formula  system  theory  remark  result
Ca-doped, O-deficient tetragonal ZrO2 (P42/nmc) with Ca on 3.12% of cation sites and compensating vacancies on 1.56% of O sites  in-plane cell vectors of the polar phase's (111) plane scaled by +2% biaxial strain, own orientation of lowest energy, one special quasi-random Zr31CaO63 cell  r²SCAN+rVV10  the tetragonal cell is distorted, and is tetragonal only on average  mean Bader charge of Ca 1.59 e; mean Bader charge of Zr 2.69 e; mean Bader charge of O -1.35 e
Ca-doped, O-deficient tetragonal Hf0.5Zr0.5O2 (P42/nmc) with Ca on 3.12% of cation sites and compensating vacancies on 1.56% of O sites  in-plane cell vectors of the polar phase's (111) plane scaled by 0% biaxial strain, own orientation of lowest energy, one special quasi-random Zr16Hf15CaO63 cell  r²SCAN+rVV10  -  mean Bader charge of Ca 1.58 e; mean Bader charge of Hf 2.73 e; mean Bader charge of Zr 2.70 e; mean Bader charge of O -1.36 e
calcium-doped HfO2, antipolar orthorhombic phase (Pbca), 3.12% of cation sites doped, 1.56% of oxygen sites vacant as compensation  in-plane cell vectors of the polar phase's (001) plane scaled by +2% biaxial strain, own orientation of lowest energy, one special quasi-random Hf31CaO63 cell  r²SCAN+rVV10  -  mean Bader charge of Ca 1.59 e; mean Bader charge of Hf 2.73 e; mean Bader charge of O -1.37 e